DFT results

beta-gallium oxide, defect pair of an oxygen monovacancy and beryllium incorporated on the gallium sublattice, charge state +1, O site with 3 Ga neighbours at 1.84–1.94 Å and Ga site with 4 O neighbours at 1.84–1.87 Å
functional: r²SCAN
remark: such values missed their lab check, which had only other elements
average change in gallium 2p binding energy from its perfect-crystal value for 2 atoms 3.0 Å from the defect center (initial-state approximation): 0.23 eV
average change in gallium 2p binding energy from its perfect-crystal value for 2 atoms 3.1 Å from the defect center (initial-state approximation): 0.93 eV